Computed values

| formula | space group | system | method | remark | result |
|---|---|---|---|---|---|
| VW₃ | Immm | on the lattice of TaW3 | DFT (PBEsol) | - | density of states within about 0.2 eV of the Fermi level 0.427 states/eV per atom; mean Fermi velocity 6.598 10⁵ m/s; Drude plasma energy (mean over directions) 6.159 eV; resistivity times mean free path, ρλ (mean over directions) 10.46 10⁻¹⁶ Ω m² |
| AgNi₂VS₄ | P-42m | +2.4% uniaxial strain along [110], other dimensions held | r2SCAN+rVV10 | - | density of states within about 0.2 eV of the Fermi level 0.507 states/eV per atom; spin polarisation near the Fermi level -96.84 %; largest spin moment on one atom 0.756 μB; energy relative to the unstrained cell 2.059 meV/atom; uniaxial stress, positive in tension 1.453 GPa |
| HfTaAl | Ima2 | - | rev-vdW-DF2 | - | density of states within about 0.2 eV of the Fermi level 0.470 states/eV per atom |
| VCu₂Zn | P4/mmm | - | HSE03 | - | density of states within about 0.2 eV of the Fermi level 0.611 states/eV per atom; mean Fermi velocity 4.846 10⁵ m/s |
| Ag₇In | Fm-3m | - | LDA (VWN) | - | density of states within about 0.2 eV of the Fermi level 0.210 states/eV per atom |
| CuAu₂Zn₃ | P4/mmm | - | HSE06 hybrid DFT | - | density of states within about 0.2 eV of the Fermi level 0.207 states/eV per atom |
| VTl₂F₄ | I4/mmm | - | r2SCAN meta-GGA | - | density of states within about 0.2 eV of the Fermi level 0.177 states/eV per atom; spin polarisation near the Fermi level 81.12 %; largest spin moment on one atom 2.369 μB |
| TiTaWPt | P4mm | - | TPSS | - | density of states within about 0.2 eV of the Fermi level 0.695 states/eV per atom; mean Fermi velocity 3.747 10⁵ m/s |
| γ-TiCu | P4/nmm | -1.2% biaxial strain in the (100) plane | DFT (PBEsol) | - | density of states within about 0.2 eV of the Fermi level 0.599 states/eV per atom; mean Fermi velocity 3.921 10⁵ m/s; energy relative to the unstrained cell 2.344 meV/atom; mean in-plane stress, positive in tension -2.310 GPa |
| SrCo₂Ge₂ | I4/mmm | on the lattice of SrRu2Ge2 | r2SCAN meta-GGA | - | density of states within about 0.2 eV of the Fermi level 0.573 states/eV per atom; spin polarisation near the Fermi level -11.88 %; largest spin moment on one atom 0.933 μB; Drude plasma energy (mean over directions) 4.007 eV; Drude plasma energy (in the basal plane) 4.347 eV; Drude plasma energy (along c) 3.220 eV |
| ScLa₂Zn₃ | P4/mmm | - | HSE06 hybrid DFT | - | density of states within about 0.2 eV of the Fermi level 0.834 states/eV per atom |
| Ni₂Co₃Pd | P-6m2 | -1% biaxial strain in the (11-20) plane | HSE06 hybrid DFT | doubtful: the run may have ended in a false, metastable or unconverged electronic or spin state | density of states within about 0.2 eV of the Fermi level 0.258 states/eV per atom; spin polarisation near the Fermi level -12.33 %; largest spin moment on one atom 2.332 μB; energy relative to the unstrained cell -140.2 meV/atom; mean in-plane stress, positive in tension -5.136 GPa |
| HfAlC₂ | P4/mmm | -2.4% uniaxial strain along [001] | r2SCAN meta-GGA | - | density of states within about 0.2 eV of the Fermi level 0.576 states/eV per atom; mean Fermi velocity 4.648 10⁵ m/s; energy relative to the unstrained cell 6.347 meV/atom; uniaxial stress, positive in tension -7.687 GPa |
| Ti₆HfAl | P-6m2 | -0.5% biaxial strain in the (0001) plane | mBEEF | - | density of states within about 0.2 eV of the Fermi level 0.812 states/eV per atom; energy relative to the unstrained cell 0.989 meV/atom; mean in-plane stress, positive in tension -1.068 GPa |
| IrCd₂ | Fm-3m | - | WC | - | density of states within about 0.2 eV of the Fermi level 0.422 states/eV per atom; mean Fermi velocity 6.104 10⁵ m/s |
| ZnPt₂Si₂ | C2/m | - | HSE12 | - | density of states within about 0.2 eV of the Fermi level 0.202 states/eV per atom |
| Hf₄FeNi | P4/mmm | on the lattice of Ti4FeNi | HSE06 hybrid DFT | - | density of states within about 0.2 eV of the Fermi level 0.531 states/eV per atom |
| AuAgCu2 | I4/mmm | - | rev-vdW-DF2 | - | density of states within about 0.2 eV of the Fermi level 0.292 states/eV per atom; mean Fermi velocity 11.10 10⁵ m/s |
| SrZn₅ | F-43m | - | AM05 | - | density of states within about 0.2 eV of the Fermi level 0.366 states/eV per atom |
| BaAg₂As₂ | I4/mmm | - | r2SCAN+SOC | - | density of states within about 0.2 eV of the Fermi level 0.335 states/eV per atom |
| Y₂In₂S | R-3m | +1% biaxial strain in the (0001) plane | DFT (PBEsol) | - | density of states within about 0.2 eV of the Fermi level 0.624 states/eV per atom; energy relative to the unstrained cell 1.380 meV/atom; mean in-plane stress, positive in tension 0.836 GPa |
| Nd₂AuZnSi₂ | P-6m2 | at 6 GPa | r2SCAN meta-GGA | - | density of states within about 0.2 eV of the Fermi level 1.513 states/eV per atom; spin polarisation near the Fermi level 93.04 %; largest spin moment on one atom 3.071 μB |
| Re₃N | P-6m2 | - | WC | - | density of states within about 0.2 eV of the Fermi level 0.447 states/eV per atom; mean Fermi velocity 5.956 10⁵ m/s |
| Ti2Au | I4/mmm | - | vdW-DF-cx | - | density of states within about 0.2 eV of the Fermi level 0.450 states/eV per atom; mean Fermi velocity 4.076 10⁵ m/s; Drude plasma energy (mean over directions) 3.714 eV; Drude plasma energy (in the basal plane) 3.690 eV; Drude plasma energy (along c) 3.763 eV; resistivity times mean free path, ρλ (mean over directions) 17.60 10⁻¹⁶ Ω m² |